Crystal & Case & Theory & Remark & Result \\
\hline
H–Si(110) (every top-layer Si singly H-terminated) & reaction Si-H* + Ru(dmbd)(CO)3 → Si-Ru(CO)3(dmbd·H)* (Ru(dmbd)(CO)3 = tricarbonyl(2,3-dimethylbutadiene)ruthenium), slab cell with a surface area of 1.25 nm² & r2SCAN+rVV10 & - & length of the new H-C bond in the product 1.14 Å; length of the new Ru-Si bond in the product 2.64 Å \\
β-Si3N4(0001) with mixed OH/NH termination (6.0 and 6.0 groups per nm², respectively) & reaction O-H* + Ru(C6H6)(chd) → O-Ru(chd)(C6H6·H)* (Ru(C6H6)(chd) = (benzene)(1,3-cyclohexadiene)ruthenium), slab cell with a surface area of 1.50 nm² & r2SCAN+rVV10 & the slab has a lower form & length of the new H-C bond in the product 1.08 Å; length of the new Ru-O bond in the product 2.32 Å \\